Calculated properties

Within DFT-HSE06, BaAlSiH (P3m1) is found to have a calculated band gap of 1.15 eV.

ScInGeO (R3̄m) was studied in DFT-r2SCAN, where its calculated band gap equals 0.00 eV.